Simulation summary

With r²SCAN+rVV10, we obtain for cubic Na2S(111) grown on cubic GaP(111)B an ideal work of separation of 0.929 J m-2, a closest atomic contact across the interface of 2.21 Å and a potential step due to the interface dipole of -1.93 eV.